Calculated properties

- Ba(BF4)2 (barium tetrafluoroborate) (C2/m, no. 12): BSE on r2SCAN linear dichroism of the F K edge 1.66 Mb, depth of the F K edge's first peak under the conduction band by the Bethe-Salpeter equation -1.2 eV
- BaZn(BO3)F (P-6, no. 174): BSE on r2SCAN linear dichroism of the F K edge 1.59 Mb, depth of the F K edge's first peak under the conduction band by the Bethe-Salpeter equation 0.2 eV